DFT results

With DFT-PBEsol, we obtain for a (100) slab of GdFeO3-type BaZrS3 (10.6 Å film) an average nearest-neighbor distance ⟨dNN⟩ of 2.589 Å, a slab thickness d between the centres of the outermost atoms of 9.694 Å and a separation of the closest pair of atoms of 2.343 Å.
Calculations on a (110) slab of HfZr2Ti2N5 (No. 139) (6.7 Å film) with DFT-PBE yield an average nearest-neighbor distance ⟨dNN⟩ of 2.149 Å, a slab thickness d between the centres of the outermost atoms of 4.711 Å and a separation of the closest pair of atoms of 2.004 Å.
With PBE+D3(BJ), we obtain for a sheet of Bi4SSe5 (No. 6) (1 layer) an average nearest-neighbor distance ⟨dNN⟩ of 2.860 Å, a vertical distance between the top and bottom atoms of 7.083 Å, a cell parameter a of 4.103 Å and a b lattice parameter of 7.107 Å.
With DFT-PBEsol, we obtain for a (100) slab of Sc2O3 (No. 12) (11.3 Å film) an average nearest-neighbor distance ⟨dNN⟩ of 2.036 Å, a slab thickness d between the centres of the outermost atoms of 9.860 Å and a separation of the closest pair of atoms of 1.993 Å.
With DFT-PBEsol, we obtain for a (100) slab of NbNiAl2 (No. 119) (7.5 Å film) an average nearest-neighbor distance ⟨dNN⟩ of 2.508 Å, a slab thickness d between the centres of the outermost atoms of 6.089 Å and a separation of the closest pair of atoms of 2.416 Å.
Calculations on a sheet of LuLaTe6 (No. 38) (1 layer) with PBE+D3(BJ) yield an average nearest-neighbor distance ⟨dNN⟩ of 3.108 Å, a vertical distance between the top and bottom atoms of 9.197 Å and a cell parameter a of 4.319 Å.
Calculations on a sheet of Sb4SSe2Te3 (Cm) (1 layer) with PBE+D3(BJ) yield an average nearest-neighbor distance ⟨dNN⟩ of 2.891 Å, a vertical distance between the top and bottom atoms of 7.059 Å, a cell parameter a of 4.103 Å and a b lattice parameter of 7.109 Å.
With DFT-PBE, we obtain for a (100) slab of CdHg4Se5 (No. 119) (6.6 Å film) an average nearest-neighbor distance ⟨dNN⟩ of 2.650 Å, a slab thickness d between the centres of the outermost atoms of 4.792 Å and a separation of the closest pair of atoms of 2.623 Å.
Calculations on the (10-10) surface of hcp Ru (P63/mmc) (11.8 Å film) with DFT-PBE yield an average nearest-neighbor distance ⟨dNN⟩ of 2.637 Å, a slab thickness d between the centres of the outermost atoms of 9.995 Å and a separation of the closest pair of atoms of 2.623 Å.
With DFT-PBEsol, we obtain for a (100) slab of IrCoNiSi6 (No. 44) (3.8 Å film) an average nearest-neighbor distance ⟨dNN⟩ of 2.298 Å, a slab thickness d between the centres of the outermost atoms of 2.025 Å and a separation of the closest pair of atoms of 2.282 Å.
With DFT-PBEsol, we obtain for the (001) surface of C54 TiSi2 (Fddd) (10.6 Å film) an average nearest-neighbor distance ⟨dNN⟩ of 2.507 Å, a slab thickness d between the centres of the outermost atoms of 8.511 Å and a separation of the closest pair of atoms of 2.483 Å.
With DFT-PBE, we obtain for a (11-20) slab of Li2ZnSi3 (No. 156) (8.1 Å film) an average nearest-neighbor distance ⟨dNN⟩ of 2.485 Å, a slab thickness d between the centres of the outermost atoms of 6.526 Å and a separation of the closest pair of atoms of 2.335 Å.
With DFT-PBEsol, we obtain for a (100) slab of tetragonal HfO2 (8.9 Å film) an average nearest-neighbor distance ⟨dNN⟩ of 2.042 Å, a slab thickness d between the centres of the outermost atoms of 7.246 Å and a separation of the closest pair of atoms of 1.998 Å.
With DFT-PBE, we obtain for a (11-20) slab of WC-type MoP (9.7 Å film) an average nearest-neighbor distance ⟨dNN⟩ of 2.429 Å, a slab thickness d between the centres of the outermost atoms of 8.399 Å and a separation of the closest pair of atoms of 2.378 Å.
Calculations on a (100) slab of InCu3O2 (No. 3) (4.5 Å film) with DFT-PBEsol yield an average nearest-neighbor distance ⟨dNN⟩ of 1.880 Å, a slab thickness d between the centres of the outermost atoms of 3.106 Å and a separation of the closest pair of atoms of 1.768 Å.
With DFT-PBE, we obtain for a (11-20) slab of InScO3 (No. 161) (10.9 Å film) an average nearest-neighbor distance ⟨dNN⟩ of 2.063 Å, a slab thickness d between the centres of the outermost atoms of 10.16 Å and a separation of the closest pair of atoms of 1.918 Å.
With DFT-PBE, we obtain for a (100) slab of CrB-type SrSi (9.6 Å film) an average nearest-neighbor distance ⟨dNN⟩ of 2.843 Å, a slab thickness d between the centres of the outermost atoms of 7.487 Å and a separation of the closest pair of atoms of 2.415 Å.
With PBE+D3(BJ), we obtain for a sheet of 1T-TiSe2 (3 layers) an average nearest-neighbor distance ⟨dNN⟩ of 2.542 Å, a vertical distance between the top and bottom atoms of 14.97 Å and an average layer-to-layer distance of 5.920 Å.
Calculations on the (11-20) surface of AgInAsI (R3m) (4.3 Å film) with DFT (LDA) yield an average nearest-neighbor distance ⟨dNN⟩ of 2.544 Å, a slab thickness d between the centres of the outermost atoms of 2.985 Å and a separation of the closest pair of atoms of 2.462 Å.
Calculations on a (11-20) slab of HfZrCN (No. 160) (6.5 Å film) with DFT-PBEsol yield an average nearest-neighbor distance ⟨dNN⟩ of 2.131 Å, a slab thickness d between the centres of the outermost atoms of 4.802 Å and a separation of the closest pair of atoms of 2.093 Å.
Calculations on a (010) slab of HfTiSi4 (No. 38) (7.2 Å film) with DFT-PBE yield an average nearest-neighbor distance ⟨dNN⟩ of 2.500 Å, a slab thickness d between the centres of the outermost atoms of 6.042 Å and a separation of the closest pair of atoms of 2.372 Å.
With DFT-PBEsol, we obtain for a (001) slab of Hf2Au (No. 139) (5.8 Å film) an average nearest-neighbor distance ⟨dNN⟩ of 2.885 Å, a slab thickness d between the centres of the outermost atoms of 3.571 Å and a separation of the closest pair of atoms of 2.885 Å.
Calculations on the (10-10) surface of MgGdGa (P-62m) (6.3 Å film) with DFT-PBEsol yield an average nearest-neighbor distance ⟨dNN⟩ of 2.823 Å, a slab thickness d between the centres of the outermost atoms of 4.929 Å and a separation of the closest pair of atoms of 2.734 Å.
Calculations on a sheet of Hf3S5Se (No. 146) (2 layers) with r2SCAN+D3(BJ) yield an average nearest-neighbor distance ⟨dNN⟩ of 2.548 Å, a vertical distance between the top and bottom atoms of 9.013 Å and an average layer-to-layer distance of 5.978 Å.
Calculations on a (010) slab of InI (No. 63) (6.2 Å film) with DFT-PBEsol yield an average nearest-neighbor distance ⟨dNN⟩ of 3.184 Å, a slab thickness d between the centres of the outermost atoms of 3.558 Å and a separation of the closest pair of atoms of 3.184 Å.
Calculations on the (100) surface of CoCdAs (P4/nmm) (4.0 Å film) with DFT-PBEsol yield an average nearest-neighbor distance ⟨dNN⟩ of 2.408 Å, a slab thickness d between the centres of the outermost atoms of 2.616 Å and a separation of the closest pair of atoms of 2.313 Å.
With PBE+D3(BJ), we obtain for a sheet of Mo3SnTe8 (Pm) (2 layers) an average nearest-neighbor distance ⟨dNN⟩ of 2.776 Å, a vertical distance between the top and bottom atoms of 25.18 Å and an average layer-to-layer distance of 13.89 Å.
With DFT-r2SCAN, we obtain for a (100) slab of YScInN3 (No. 12) (4.9 Å film) an average nearest-neighbor distance ⟨dNN⟩ of 2.262 Å, a slab thickness d between the centres of the outermost atoms of 3.264 Å and a separation of the closest pair of atoms of 2.152 Å.
With DFT-PBEsol, we obtain for a (11-20) slab of CuPt-ordered InGaP2 (No. 160) (8.0 Å film) an average nearest-neighbor distance ⟨dNN⟩ of 2.383 Å, a slab thickness d between the centres of the outermost atoms of 6.770 Å and a separation of the closest pair of atoms of 2.323 Å.
With DFT-PBEsol, we obtain for the (001) surface of MnGe (P213) (7.0 Å film) an average nearest-neighbor distance ⟨dNN⟩ of 2.413 Å, a slab thickness d between the centres of the outermost atoms of 5.625 Å and a separation of the closest pair of atoms of 2.380 Å.
Calculations on a (11-20) slab of ZrC (No. 160) (4.9 Å film) with DFT-PBE yield an average nearest-neighbor distance ⟨dNN⟩ of 2.070 Å, a slab thickness d between the centres of the outermost atoms of 3.193 Å and a separation of the closest pair of atoms of 1.476 Å.
Calculations on a (11-20) slab of InVC2 (No. 160) (6.8 Å film) with DFT-PBEsol yield an average nearest-neighbor distance ⟨dNN⟩ of 1.914 Å, a slab thickness d between the centres of the outermost atoms of 5.497 Å and a separation of the closest pair of atoms of 1.785 Å.